{"formula": "Sr2GaNbO6", "sg": "I4/m", "case": "(100) surface, ending in 2 O over Sr2GaNbO2, from the bulk band edges", "xc": "HSE06", "ionization energy [eV]": 7.54}
{"formula": "La3CuSiS7", "sg": "P63", "case": "(11-20) face, top layer a half-occupied layer of Cu2Si2S2, then 2 S, from the bulk band edges", "xc": "HSE06", "ionization energy [eV]": 5.96}